Computed values

| Crystal | Symmetry | Functional | Result |
|---|---|---|---|
| BaThSb2 | R-3m | r2SCAN+rVV10 | band center ε_5s − E_VBM of occupied Sb states -8.28 eV; electron occupation of the 5p subshell per antimony atom 4.2; band center ε_5p − E_VBM of occupied Sb states -1.48 eV |
| K2MgPuS4 | P2/m | r²SCAN | band center ε_3p − E_VBM of occupied S states -1.87 eV |
| CsHgPaBr6 | P-31c | r2SCAN+rVV10 | band center ε_5f − E_VBM of occupied Pa states -2.11 eV; electron occupation of the 4p subshell per bromine atom 5.2; band center ε_4p − E_VBM of occupied Br states -2.51 eV |
| Y2Ag2Te3S | Cm | r2SCAN+rVV10 | band center ε_5p − E_VBM of occupied Te states -2.77 eV; electron occupation of the 3p subshell per sulfur atom 4.8; band center ε_3p − E_VBM of occupied S states -3.59 eV |
| CsCuUSe3 | Cmcm | r2SCAN+rVV10 | band center ε_5f − E_VBM of occupied U states -0.67 eV; electron occupation of the 4p subshell per selenium atom 4.6; band center ε_4p − E_VBM of occupied Se states -2.85 eV |
| KLaGeSe4 | P21 | r2SCAN+rVV10 | band center ε_4s − E_VBM of occupied Ge states -9.39 eV; electron occupation of the 4p subshell per germanium atom 2.3; electron occupation of the 4p subshell per selenium atom 4.6; band center ε_4p − E_VBM of occupied Se states -1.81 eV |
| CuAsSe | Pbcn | r²SCAN | band center ε_4p − E_VBM of occupied Se states -4.23 eV |
| CsSrUCl6 | P-31c | r2SCAN+U | band center ε_3p − E_VBM of occupied Cl states -4.02 eV |
| CsCeAgS3 | Cmcm | r2SCAN+rVV10 | band center ε_4f − E_VBM of occupied Ce states -0.76 eV; electron occupation of the 3p subshell per sulfur atom 4.7; band center ε_3p − E_VBM of occupied S states -1.84 eV |
| Sb3SCl7 | Cm | r2SCAN+rVV10 | band center ε_3p − E_VBM of occupied Cl states -2.32 eV |
| Ba3Ga2Se6 | C2/c | r2SCAN+rVV10 | band center ε_4p − E_VBM of occupied Se states -1.70 eV |
| InSbSe | Pm | r2SCAN+rVV10 | band center ε_5p − E_VBM of occupied Sb states -2.13 eV; electron occupation of the 4p subshell per selenium atom 4.5; band center ε_4p − E_VBM of occupied Se states -2.86 eV |
| Cs2EuBr2Cl2 | I4/mmm | r2SCAN+rVV10 | band center ε_4p − E_VBM of occupied Br states -4.35 eV; electron occupation of the 3p subshell per chlorine atom 5.5; band center ε_3p − E_VBM of occupied Cl states -5.64 eV |
| Cs2SnI4Br2 | C2/m | r2SCAN+rVV10 | band center ε_5p − E_VBM of occupied I states -1.39 eV; electron occupation of the 4p subshell per bromine atom 5.5; band center ε_4p − E_VBM of occupied Br states -1.88 eV |
| Ba4SiAs4 | P42/nmc | r2SCAN+rVV10 | band center ε_4p − E_VBM of occupied As states -1.49 eV |
| Li3AgNp2S6 | C2/m | r²SCAN | band center ε_3p − E_VBM of occupied S states -2.86 eV |